Simulation summary

crystal; symmetry; method; remark; N(E) within ~0.4 eV of EF [states/eV per atom]; degree of spin polarisation around EF [%]; highest spin moment of any atom [μB]
TiTaMn4; P-3m1; MVS; doubtful; 0.762; 41.25; 1.684